Simulation summary

gaseous AlH(NEtMe2), name: (ethyldimethylamine)hydridoaluminium
functional: PBE0-D3(BJ)//ωB97X-D3(BJ)
remark: not checked against measurements
IE_v: 6.35 eV
adiabatic ionization energy: 5.98 eV

gaseous CdCl2, name: cadmium dichloride
functional: r2SCAN-D4//ωB97X-D3(BJ)
remark: this method's mean absolute error is over its lab check's limit
IE_v: 10.74 eV

gaseous Pb(OH)3, name: trihydroxolead
functional: ωB97M-V//ωB97X-D3(BJ)
remark: not checked against measurements
IE_v: 9.65 eV
adiabatic ionization energy: 8.70 eV
electron affinity (vertical): 3.00 eV
electron affinity (adiabatic): 3.69 eV
anion VDE: 4.13 eV

gaseous NH2OH, name: hydroxylamine
functional: PBE0-D3(BJ)//ωB97X-D3(BJ)
IE_v: 10.51 eV
adiabatic ionization energy: 8.92 eV

gaseous 1-C4F8, name: octafluoro-1-butene
functional: ωB97M-V//ωB97X-D3(BJ)
IE_v: 10.79 eV
adiabatic ionization energy: 10.22 eV
electron affinity (adiabatic): 0.39 eV

gaseous MoCp2(OMe), name: bis(cyclopentadienyl)(methoxo)molybdenum
functional: ωB97M-V//ωB97X-D3(BJ)
remark: not checked against measurements
IE_v: 6.14 eV
adiabatic ionization energy: 5.51 eV
electron affinity (vertical): 0.42 eV
electron affinity (adiabatic): 0.78 eV
anion VDE: 1.03 eV

gaseous Cr(CO)2, name: dicarbonylchromium
functional: CCSD(T)//ωB97X-D3(BJ)
IE_v: 5.59 eV
adiabatic ionization energy: 5.30 eV

gaseous Fe(OH), name: hydroxoiron
functional: B2GP-PLYP-D3(BJ)//ωB97X-D3(BJ)
remark: not checked against measurements; a ground state's spin is unsure
IE_v: 7.70 eV
adiabatic ionization energy: 7.60 eV
electron affinity (vertical): 1.01 eV
electron affinity (adiabatic): 1.09 eV

gaseous Zn(NHMe)2, name: bis(methylamido)zinc
functional: PBE0-D3(BJ)//ωB97X-D3(BJ)
remark: not checked against measurements
IE_v: 7.83 eV
adiabatic ionization energy: 7.51 eV

gaseous NHMe, name: methylaminyl radical
functional: CCSD(T)//ωB97X-D3(BJ)
remark: not checked against measurements
IE_v: 10.58 eV
AIE (cation rearranges): 5.96 eV
electron affinity (vertical): 0.31 eV
anion VDE: 0.48 eV

gaseous Ga(acac), name: (acetylacetonato)gallium
functional: ωB97M-V//ωB97X-D3(BJ)
remark: not checked against measurements
IE_v: 8.65 eV
adiabatic ionization energy: 7.99 eV
electron affinity (adiabatic): 0.18 eV
anion VDE: 0.54 eV

gaseous SiEt3Cl, name: chlorotriethylsilane
functional: PBE0-D3(BJ)//ωB97X-D3(BJ)
remark: not checked against measurements
IE_v: 9.55 eV
adiabatic ionization energy: 8.87 eV

gaseous SnMe2, name: dimethyltin
functional: PBE0-D3(BJ)//ωB97X-D3(BJ)
remark: not checked against measurements
IE_v: 7.90 eV
adiabatic ionization energy: 7.57 eV
electron affinity (vertical): 0.69 eV
electron affinity (adiabatic): 0.78 eV
anion VDE: 0.79 eV

gaseous Ni(CO), name: carbonylnickel
functional: ωB97M-V//ωB97X-D3(BJ)
remark: not checked against measurements; unsure, as CCSD(T) disagrees; the double hybrid and the other functionals disagree
IE_v: 7.50 eV

gaseous WSF3, name: trifluorosulfidotungsten
functional: CCSD(T)//ωB97X-D3(BJ)
remark: not checked against measurements
IE_v: 8.77 eV
adiabatic ionization energy: 7.96 eV
electron affinity (vertical): 1.51 eV
electron affinity (adiabatic): 2.41 eV
anion VDE: 3.10 eV

gaseous CF3SH, name: trifluoromethanethiol
functional: ωB97M-V//ωB97X-D3(BJ)
IE_v: 10.94 eV
adiabatic ionization energy: 10.64 eV

gaseous GeH(vinyl), name: hydrido(vinyl)germanium
functional: ωB97M-V//ωB97X-D3(BJ)
remark: not checked against measurements
IE_v: 8.76 eV
AIE (cation rearranges): 7.26 eV
electron affinity (vertical): 0.83 eV
electron affinity (adiabatic): 0.92 eV
anion VDE: 0.94 eV

gaseous Bi(NMe2)2, name: bis(dimethylamido)bismuth
functional: B2GP-PLYP-D3(BJ)//ωB97X-D3(BJ)
remark: not checked against measurements
IE_v: 6.33 eV
adiabatic ionization energy: 5.99 eV
electron affinity (vertical): 0.83 eV
electron affinity (adiabatic): 1.25 eV
anion VDE: 1.42 eV

gaseous Rh(O2CH)2, name: bis(formato)rhodium
functional: ωB97M-V//ωB97X-D3(BJ)
remark: not checked against measurements
IE_v: 9.58 eV
electron affinity (vertical): 1.83 eV
electron affinity (adiabatic): 2.01 eV
anion VDE: 2.21 eV

gaseous SnHF2, name: difluorohydridotin
functional: B2GP-PLYP-D3(BJ)//ωB97X-D3(BJ)
remark: not checked against measurements
IE_v: 10.02 eV
adiabatic ionization energy: 8.95 eV
electron affinity (vertical): 2.45 eV
electron affinity (adiabatic): 3.01 eV
anion VDE: 3.35 eV

gaseous Mo(NtBu)Cl2, name: (tert-butylimido)dichloromolybdenum
functional: ωB97M-V//ωB97X-D3(BJ)
remark: not checked against measurements
IE_v: 8.30 eV
adiabatic ionization energy: 7.97 eV
electron affinity (vertical): 1.49 eV

gaseous Nb(OH)4, name: tetrahydroxoniobium
functional: B2GP-PLYP-D3(BJ)//ωB97X-D3(BJ)
remark: not checked against measurements
IE_v: 6.80 eV
adiabatic ionization energy: 5.66 eV
electron affinity (adiabatic): 0.43 eV
anion VDE: 1.19 eV

gaseous Cr(CO)4, name: tetracarbonylchromium
functional: B2GP-PLYP-D3(BJ)//ωB97X-D3(BJ)
IE_v: 8.83 eV

gaseous Nb(NMe2)5, name: pentakis(dimethylamido)niobium
functional: PBE0-D3(BJ)//ωB97X-D3(BJ)
remark: not checked against measurements
IE_v: 6.67 eV
adiabatic ionization energy: 5.96 eV
electron affinity (adiabatic): 0.35 eV
anion VDE: 0.78 eV

gaseous InCl2(Me-amd), name: dichloro(N,N'-dimethylacetamidinato)indium
functional: PBE0-D3(BJ)//ωB97X-D3(BJ)
remark: not checked against measurements
IE_v: 8.35 eV
adiabatic ionization energy: 7.96 eV
electron affinity (adiabatic): 1.09 eV
anion VDE: 2.48 eV

gaseous SnF3(NH2), name: amidotrifluorotin
functional: ωB97M-V//ωB97X-D3(BJ)
remark: not checked against measurements
IE_v: 11.55 eV
adiabatic ionization energy: 10.49 eV
electron affinity (vertical): 0.60 eV
electron affinity (adiabatic): 1.76 eV
anion VDE: 3.35 eV

gaseous TiCl2(NH2), name: amidodichlorotitanium
functional: PBE0-D3(BJ)//ωB97X-D3(BJ)
remark: not checked against measurements
IE_v: 8.32 eV
adiabatic ionization energy: 8.10 eV
electron affinity (vertical): 0.84 eV
electron affinity (adiabatic): 1.23 eV
anion VDE: 1.82 eV

gaseous Co(MeCp), name: (methylcyclopentadienyl)cobalt
functional: CCSD(T)//ωB97X-D3(BJ)
IE_v: 6.64 eV
adiabatic ionization energy: 6.64 eV

gaseous FeOCl, name: chlorooxoiron
functional: CCSD(T)//ωB97X-D3(BJ)
remark: not checked against measurements; a ground state's spin is unsure
IE_v: 11.07 eV
electron affinity (vertical): 2.37 eV
electron affinity (adiabatic): 2.43 eV

gaseous Ti(SiCl3)Cl3, name: trichloro(trichlorosilyl)titanium
functional: ωB97M-V//ωB97X-D3(BJ)
remark: not checked against measurements
IE_v: 9.91 eV
AIE (cation rearranges): 7.40 eV
electron affinity (vertical): 2.73 eV
electron affinity (adiabatic): 3.43 eV
anion VDE: 3.87 eV

gaseous H3PO3, name: phosphonic acid
functional: CCSD(T)//ωB97X-D3(BJ)
IE_v: 11.64 eV

gaseous AlH(OMe)2, name: hydridodimethoxoaluminium
functional: CCSD(T)//ωB97X-D3(BJ)
remark: not checked against measurements
IE_v: 10.59 eV
adiabatic ionization energy: 9.90 eV